Calculations on the (100) surface of La6Mg23Bi in Fm-3m (another cut) with r2SCAN yield an E<sub>surf</sub> of 0.91 J/m2. Calculations on Cu2CdSiTe2S2 in C2 with Boltzmann equation in r2SCAN yield a fraction of the phonon thermal conductivity carried by interband tunneling at 300 K (r2SCAN BTE) of 1.93 %, a lattice thermal conductivity anisotropy ratio κ<sub>max</sub>/κ<sub>min</sub> at 300 K (BTE, r2SCAN) of 1.12, a lowest principal lattice thermal conductivity at 300 K from the phonon Boltzmann equation with r2SCAN force constants of 3.46 W m⁻¹ K⁻¹, an average relative linewidth ⟨Γ/ω⟩ at 300 K from the r2SCAN phonon Boltzmann equation of 2.71 % and a r2SCAN BTE lattice thermal conductivity at 300 K, averaged over x, y and z of 3.73 W m⁻¹ K⁻¹. Calculations on orthorhombic Zn<sub>2</sub>MgO<sub>3</sub> in Immm with r2SCAN yield a r2SCAN phonon thermal conductivity in the a direction at 300 K from Boltzmann transport theory of 12.29 W m⁻¹ K⁻¹, a b-axis κ<sub>l</sub> at T = 300 K obtained by solving the BTE with the r²SCAN functional of 10.65 W m⁻¹ K⁻¹, a κ<sub>ph</sub> ∥ c (300 K, BTE, r2SCAN) of 10.61 W m⁻¹ K⁻¹, a phonon mean free path at 50% cumulative lattice thermal conductivity at 300 K (BTE, r2SCAN) of 156.2 nm, a Tr(κ<sub>L</sub>)/3 of the isotopically pure material at 300 K (BTE, r2SCAN functional) of 11.34 W m⁻¹ K⁻¹ and a four-phonon (4ph) share of scattering among the phonons responsible for heat transport at 300 K from the Peierls–Boltzmann equation in r2SCAN of 13.6 %. With PBEsol, we obtain for MgCu4As2 in P42/mnm a compression modulus of 106 GPa. With HSE06, we obtain for tetragonal MnCaPH in P4/nmm (remark: with a line 92% as strong at 202 cm⁻¹) a wavenumber of the most intense Raman band calculated with HSE06 of 293 cm⁻¹. With r2SCAN, we obtain for orthorhombic AlYB<sub>4</sub> in Cmmm (spin-orbit: if heavy) a r2SCAN resistivity of a square wire of width 8 nm at 300 K, including any spin-orbit correction of 17.0 μΩ·cm. Calculations on tetragonal Bi<sub>2</sub>TaTi in P4mm with r2SCAN+D4 yield a magnetic moment of 0.00 μB/atom. Calculations on hexagonal manganese carbodiimide (MnCN<sub>2</sub>) in P6<sub>3</sub>/mmc (temperature: 300) with Boltzmann equation in r2SCAN yield an average relative linewidth ⟨Γ/ω⟩ at 300 K from the r2SCAN phonon Boltzmann equation of 2.30 % and a fraction of the phonon thermal conductivity carried by interband tunneling at 300 K (r2SCAN BTE) of 5.00 %. With r2SCAN, we obtain for Li4Al8Nb3VN16 in P21 a formation energy per atom of -1.32 eV per atom. Calculations on trigonal Ti<sub>4</sub>Ge<sub>2</sub>N<sub>7</sub> in P-3m1 with r2SCAN yield a compression modulus of 123 GPa. Calculations on rhombohedral Ac<sub>2</sub>SrSi<sub>2</sub>O<sub>8</sub> in R-3m with r2SCAN, of the electrons alone, at long wavelengths yield a birefringence magnitude of 0.020 and a refractive index n of 1.890. Calculations on rhombohedral Ni<sub>4</sub>Co<sub>3</sub>LiSi<sub>14</sub> in R3 with PBEsol yield a phonon contribution to the resistivity at T = 300 K along the best-conducting axis of 8.04 μΩ·cm, a resistivity anisotropy ρ<sub>max</sub>/ρ<sub>min</sub> of 1.07, a phonon contribution to the electrical resistivity at 77 K (Ziman formula) of 0.73 μΩ·cm, a phonon-limited TCR at 300 K of 0.420 % per K, a Drude scattering time τ at 300 K of 29.7 fs and a plasma frequency (PBEsol) of 4.48 eV. With AMSET without the carriers' screening of phonons (r2SCAN's bands fitted to HSE06's, with spin-orbit coupling), we obtain for rhombohedral InGeSe in R-3m an electron mobility at 600 K (AMSET) of 786 cm2/V·s, an AMSET thermopower at n = 10¹⁹ cm⁻³ and T = 600 K of -110 μV K⁻¹, an AMSET electron mobility along the second-best axis at 600 K of 785 cm2/V·s, a polar optical phonon scattering rate of electrons in the pure crystal at 600 K of 22.7 per ps, a Fröhlich scattering fraction for electrons in the impurity-free crystal at 600 K of 94 % and an electrical conductivity σ calculated with AMSET for 10¹⁹ cm⁻³ electron doping at 600 K of 657 S/cm. Calculations on monoclinic ZnMgSi<sub>2</sub>P<sub>4</sub> in Pc with an optimally tuned hybrid with spin-orbit coupling yield a calculated E<sub>g</sub> of 2.42 eV. Calculations on hexagonal neodymium(III) hydroxide (Nd(OH)<sub>3</sub>) in P6<sub>3</sub>/m with r2SCAN+rVV10 yield a volume of 9.4 Å3/atom. With r2SCAN+U, we obtain for tetragonal MnNiMgF<sub>6</sub> in P-42<sub>1</sub>m a modulus of rigidity of 41 GPa and a Young's modulus of 109 GPa.